Calculated properties

Q: What does HSE06 give for the titanium vanadium boride TiVB<sub>6</sub> (space group Cm)?
A: The volume is 7.9 Å³ per atom.

Q: What does vdW-DF2 give for the strontium chromium iron oxide Sr<sub>4</sub>CrFeO<sub>6</sub> (space group C2/m) (+0.8% uniaxial strain along [001]) (remark: doubtful)?
A: The volume is 15.6 Å³ per atom.

Task: estimate the DD-r²SCANH result for C<sub>6</sub>H<sub>4</sub>ClNO (space group P2<sub>1</sub>).
Answer: calculated band gap 3.38 eV

Task: estimate the PET-OMat-S (machine-learned potential) result for Y<sub>2</sub>C<sub>3</sub>N<sub>6</sub> (space group C2/m) (-1.2% biaxial strain in the (001) plane).
Answer: energy relative to the unstrained cell 1.809 meV/atom and mean in-plane stress, positive in tension -1.933 GPa

Q: What does PBEsol give for the copper magnesium chloride Cu<sub>2</sub>MgCl<sub>4</sub> (space group Aem2) (at 0.5 GPa) (remark: doubtful)?
A: The hole mass (harmonic mean over directions) is 1.575 m_e.

Task: estimate the PBEsol result for Ti3Co3Al2 (space group R32).
Answer: formation energy -0.41 eV per atom

Task: estimate the r²SCAN+rVV10 result for HfV<sub>5</sub>Cr<sub>2</sub> intermetallic (space group I4/mmm).
Answer: volume 13.6 Å³ per atom

Q: What does LDA give for the cesium gold bromide CsAu<sub>2</sub>Br<sub>3</sub> (space group Cmcm)?
A: The volume is 29.7 Å³ per atom.